First-principles data

ScO (space group P63/mmc); DFT-HSE06; theoretical band gap 0.00 eV
Na3YSc2Te6 (space group C2/m); DFT-HSE06; theoretical band gap 1.54 eV
HgMgO8Se2 (space group C2/m, No. 12); DFT-HSE06; theoretical band gap 3.76 eV
I2Na4O (space group I4/mmm, No. 139); DFT-HSE06; theoretical band gap 3.66 eV
C12H22Br2 (space group C2/c, No. 15); DFT-HSE06; theoretical band gap 3.59 eV
Br4Cs2I2Ir (space group I4/mmm, No. 139); DFT-HSE06; theoretical band gap 0.00 eV
C10H12CdN4O4 (space group P-1, No. 2); DFT-HSE06; theoretical band gap 4.93 eV
BaClCuO2 (space group Cmcm, No. 63); DFT-HSE06; theoretical band gap 2.90 eV